compound  symmetry  method  mean bond length at the Nb site for 16-fold coordination [Å]
orthorhombic ordered Ta$_{0.75}$Nb$_{0.25}$Co$_{2}$  Imm2, #44  DFT-PBEsol  2.785